When V6FeIr (Pm-3) is calculated with DFT-r2SCAN, the energy of formation is -0.31 eV per atom.